Calculations on Ag$_3$RhF$_7$ (space group Cm) with r2SCAN yield a volume of 13.9 Å3/atom.
With r2SCAN, we obtain for MgIn$_2$Sn$_6$ (space group C2/m) a volume of 33.2 Å3/atom.
Calculations on Sm$_3$BiO$_3$ (space group C2/m) with r2SCAN yield a volume of 20.3 Å3/atom.
Calculations on Ca$_3$In$_2$Al (space group Cmmm) with r2SCAN yield a volume of 27.4 Å3/atom.
With r2SCAN, we obtain for YGeF7 (space group P21/c) a volume of 13.0 Å3/atom.
With r2SCAN+rVV10, we obtain for Na$_3$RuBr$_7$ (space group Cm) a volume of 31.7 Å3/atom.
With r2SCAN, we obtain for KNa$_4$BiO$_5$ (space group C2/m) a volume of 15.5 Å3/atom.
Calculations on K3NaSn2O6 (space group C2/m) with r2SCAN yield a volume of 14.1 Å3/atom.
With r2SCAN, we obtain for ScMg$_2$Sn (space group P4/mmm) a volume of 21.7 Å3/atom.
With r2SCAN, we obtain for Rh4Pt3Zn (space group C2/m) a volume of 14.3 Å3/atom.
Calculations on Y11Co4Zn9 (space group Cmmm) with r2SCAN yield a volume of 21.1 Å3/atom.
With r2SCAN, we obtain for Hf$_2$FeIr (space group P4/mmm) a volume of 16.6 Å3/atom.
With r2SCAN, we obtain for Rh2SnAs (space group P21/c) a volume of 16.9 Å3/atom.
Calculations on NpZr$_2$F$_{11}$ (space group Ibam) with r2SCAN+U yield a volume of 15.6 Å3/atom.
With r2SCAN+rVV10, we obtain for LiLuP$_2$S$_6$ (space group C2/c) a volume of 22.4 Å3/atom.
Calculations on DyAgTe$_2$ (space group P$\bar{4}$2$_1$m) with r2SCAN+rVV10 yield a volume of 29.0 Å3/atom.
Calculations on Ca$_3$Pd$_9$B$_2$Bi (space group P$\bar{3}$m1) with r2SCAN yield a volume of 18.2 Å3/atom.
Calculations on SrY$_4$Se$_6$ (space group Cmcm) with r2SCAN+rVV10 yield a volume of 26.0 Å3/atom.
Calculations on K$_5$NbO$_5$ (space group C2/c) with r2SCAN yield a volume of 18.5 Å3/atom.
With r2SCAN, we obtain for Ba$_4$CaMg$_5$ (space group P4/mmm) a volume of 39.7 Å3/atom.
Calculations on YCoS$_3$ (space group Pnma) with r2SCAN yield a volume of 17.0 Å3/atom.
With r2SCAN, we obtain for Zn2Sn3O8 (space group C2/m) a volume of 12.4 Å3/atom.
Calculations on Co4DyB (space group P6/mmm) with r2SCAN yield a volume of 12.2 Å3/atom.
With r2SCAN, we obtain for Ca2RhPt3Al4 (space group P-4m2) a volume of 18.4 Å3/atom.
With r2SCAN, we obtain for Sc3Ir3Ge2B (space group P-62m) a volume of 15.1 Å3/atom.
With r2SCAN, we obtain for Nb3GaC2 (space group P63/mmc) a volume of 13.3 Å3/atom.
With r2SCAN, we obtain for MnFe$_2$InC (space group C2/m) a volume of 12.7 Å3/atom.
Calculations on RbHgGeSe$_3$ (space group C2/m) with r2SCAN+rVV10 yield a volume of 30.0 Å3/atom.
With r2SCAN+rVV10, we obtain for Ba3AsN (space group Pm-3m) a volume of 31.2 Å3/atom.
With r2SCAN+U, we obtain for CuFe(PO$_4$)$_2$ (space group R3) a volume of 11.7 Å3/atom.
With r2SCAN, we obtain for LaMg4 (space group I4/m) a volume of 26.3 Å3/atom.
With r2SCAN, we obtain for VRhIrPt (space group Pmmm) a volume of 14.0 Å3/atom.